* non-crystalline In2O3, O atom (bonded to 3 In; 2.97 Å from the defect) at an O vacancy (charge +2; the missing O was bonded to 4 In; nearest metals In at 2.0 Å, In at 2.4 Å, In at 2.5 Å, In at 2.7 Å and In at 3.2 Å): HSE06 on r2SCAN geometries (remark: such values missed their lab check; a learned potential made the glass; includes a lasting rearrangement of the glass) ¹⁷O C_Q 5.33 MHz
* Ge(111) surface with Cl termination, reaction GeH2(g) + Cl* → GeH2Cl* (insertion in a surface bond) at a surface Ge atom, surface cell area 1.25 nm²: r2SCAN+rVV10 (remark: not checked against measurements; other bonds change too; the saddle may be that of another motion) E_a from the adsorbed state 0.36 eV, TS energy vs. separated reactants -0.59 eV, reverse reaction barrier 1.77 eV
* the gas-phase reaction Nb(CH3)3Cl2 → Nb(CH3)3Cl + Cl: PBE0-D3(BJ) (remark: not checked against measurements) enthalpy of reaction at 298 K 370.7 kJ/mol, Δ_rS(298 K, 1 bar) 164 J/(mol K)
* hydroxyl-covered (0001) face of alpha-Al2O3 with 15.3 bridged OH groups/nm², band of the O-H stretch of hydrogen-bonded OH bonded to two Al and Hf (2 modes per cell) at the reacting site after the step O-H* + Hf(MeCp)2Me(OMe) → O-Hf(MeCp)2(OMe)* + CH4, 1.4 nm² supercell: PBEsol (remark: not checked against measurements; the product may have lower forms; rough, from few k-points) in-plane infrared intensity I_x + I_y per cell 2400 km/mol
* TiN(111) + 1 ML O (next-layer N sites) + 1/3 ML H (on O), reaction O-H* + AlMe2(OiPr) → O-AlMe2* + iPrOH (AlMe2(OiPr) = isopropoxodimethylaluminium), 0.93 nm² surface unit cell: r2SCAN+rVV10 length of the new Al-O bond in the product 1.74 angstrom
* the reactant complex of the gas-phase protolysis TaF5 + CH3CH(CH3)OH → Ta(CH3CH(CH3)O)F4 + HF, singlet: ωB97X-D3(BJ) H–F distance (bond formed in the reaction) 2.35 angstrom, MBO(H–F) for the bond formed during the reaction 0.00
* amorphous In-Ga oxide (In:Ga = 3:1), Ga atom (bonded to 4 O; to 5 O without the defect; 2.40 Å from the defect) at an O vacancy (charge 0; the missing O was bonded to 1 In and 2 Ga; nearest metals Ga at 1.5 Å, In at 1.9 Å, Ga at 2.4 Å, Ga at 2.7 Å and Ga at 3.5 Å): r²SCAN (remark: such values missed their lab check; a learned potential made the glass; the sign means little, as η is near 1) gallium-71 quadrupolar coupling C_Q -20.3 MHz, η (EFG) 0.92
* α-cristobalite SiO2(101) with 4.9 Q³ silanols/nm², Cl atom (in Cl3HOTa; bonded to Ta; Cl-Ta 2.26 Å) of the adsorbed product of the step O-TaCl4* + H2O → O-TaCl3(OH)* + HCl (earlier: TaCl5 binds at O-H and loses Cl as HCl), surface coverage 0.61 nm⁻²: PBEsol ΔSCF on r2SCAN+rVV10 geometries (remark: not checked against measurements; the product may have lower forms) Cl 2p3/2 binding energy shift relative to the average over inequivalent Cl atoms bonded to Ta in gas-phase TaCl5 -0.50 eV
* intermediate in the aqueous cleavage of the Si-N bond of Si(OSiH3)3-NHSiH3 (a cluster model of silicon oxynitride) by HF with H3O⁺, 3 further explicit waters, etchant at 1 mol/L, its parts already together, associative path; at this point: adduct: B3LYP-D4/C-PCM interatomic distance r(Si-N) for the bond to the departing group 1.964 angstrom, new-bond length d(Si–F) 1.720 angstrom, ∠(new ligand–central atom–leaving group) 179 degrees
* the reaction SiH3Br* → SiH2Br* + H* on Si-terminated TiSi(210) (axes b < c < a): harmonic transition-state theory on r2SCAN+rVV10//rev-vdW-DF2 (remark: the same calculation in rev-vdW-DF2 missed its lab check on barriers; it probably has a faster way to split) base-10 logarithm of the forward reaction rate constant in s⁻¹ at 200 °C 11.4, base-10 logarithm of the forward reaction rate constant in s⁻¹ at 300 °C 11.8, base-10 logarithm of the forward reaction rate constant in s⁻¹ at 400 °C 12.0, log₁₀(k_−1/s⁻¹), reverse step, per site with θ = 1 for each reacting adsorbate, T = 300 °C 11.7, log10 γ at 300 °C, γ = reaction probability per gas-surface collision 0.0
* orthorhombic Pca2₁ HfO2 with Ce on 12.5% of cation sites, the dopants ordered in consecutive neighbouring cation planes perpendicular to the polar phase's b axis, zero external stress, Hf28Ce4O64 periodic cell, one domain, index 1 for the long axis and 3 for the polar axis, pointing along P relative to fluorite: HSE06 (remark: not checked against measurements) elastic stiffness C11 344 GPa, elastic stiffness C22 409 GPa, elastic stiffness C33 401 GPa, elastic stiffness C23 137 GPa, elastic stiffness C13 107 GPa, elastic stiffness C12 137 GPa
* low-density amorphous InGaZnO4 (4.75 g/cm³), O atom (bonded to 1 In and 2 Ga at 1.82 to 2.09 Å) (the higher in coupling of 2 such), pristine, quenched model 3: HSE06 on r2SCAN geometries (remark: such values missed their lab check; a learned potential made the glass) ¹⁷O C_Q 5.52 MHz
* the reaction star-C4* → CCC* + C* on Mo(321), star-C4: three bare carbon atoms around a fourth: r2SCAN+rVV10//rev-vdW-DF2 (remark: the same calculation in rev-vdW-DF2 missed its lab check) forward activation barrier from the adsorbed reactant 0.29 eV
* SiO2 on Si0.75Ge0.25(001) strained to Si, O atom (bonded to 2 Si at 1.65 Å with an angle of 147°; 4.2 Å from the defect's centre; 0.2 Å into the Si0.75Ge0.25 from the interface) at interstitial H (charge -1; 0.2 Å into the amorphous SiO2 from the interface) in a stack: HSE06 (remark: one small model of the interface; the alloy is an ordered stand-in) O IAO charge (ground state) -0.89 e
* vapor-phase ligand metathesis of AlH(CH3)2 with SiH2Cl2 giving Al(CH3)2Cl and SiH3Cl: ωB97M-V//ωB97X-D3(BJ) Eckart κ(T) for the highest transition state at T = 100 °C 1, Eckart κ(T) for the highest transition state at T = 200 °C 1, Eckart κ(T) for the highest transition state at T = 300 °C 1, Eckart κ(T) for the highest transition state at T = 400 °C 1
* HfSiO4 in I41/amd, Ge on Hf's site, charge -1, spin 1/2, about C2v symmetry, nucleus: O with 1 Si at 1.62 Å, 1 Ge at 2.10 Å and 1 Hf at 2.12 Å, 2.1 Å from the atom with the most spin, mean of 2 alike: HSE06 (remark: this charge is never the stable one) ¹⁷O HFC principal value A_ii (lowest in magnitude) -7.73 MHz, ¹⁷O HFC principal value A_ii (second largest in magnitude) -7.86 MHz, largest-magnitude principal value of the ¹⁷O hyperfine tensor -27.7 MHz, core-polarization contribution to the ¹⁷O isotropic hyperfine coupling constant 5.01 MHz